Calculated properties

Within r2SCAN+rVV10, a bilayer of WSSe (S-W-Se from the bottom) on WSSe (Se-W-S from the bottom) with its upper layer shifted 1/6 of the cell's long diagonal from AbA AbA stacking (at +2% biaxial strain, sites lettered from the bottom, anions in capitals, AbA BcB is at 1/3) (remark: not checked against measurements) is found to have an energy relative to AbA BcB stacking of 49.03 meV per unit cell, an interlayer spacing between the facing atomic planes of 3.441 Å and an electrostatic potential step (vacuum above minus below) of -11.4 mV.

Within r2SCAN+rVV10, a bilayer of H-WSTe (S-W-Te from the bottom) in AbA CaC stacking (stacking notation starts at the bottom, capitals mark anions) (remark: not checked against measurements; rough, as the gap is nearly or fully closed) is found to have an energy relative to AbA BcB stacking of 13.71 meV per unit cell, an electrostatic potential step (vacuum above minus below) of 2734.1 mV and an electron transfer from the lower layer to the upper of 5.31 ×10¹² cm⁻².